First-principles data

| Crystal | Case | Theory | Total net spin on molybdenum atoms [electrons] | Total net spin on oxygen atoms [electrons] | Total net spin on titanium atoms [electrons] |
|---|---|---|---|---|---|
| rutile (titanium dioxide) | molybdenum-on-titanium substitution, charge -1, spin 3/2, about D2h symmetry | DD-PBE0 on HSE06 geometries | 2.05 | 0.37 | 0.58 |